DFT results

Fe3Pt4Si in I4/mmm, on the lattice of Fe3Co4Si / optB86b-vdW / magnetic moment 0.93 μB per atom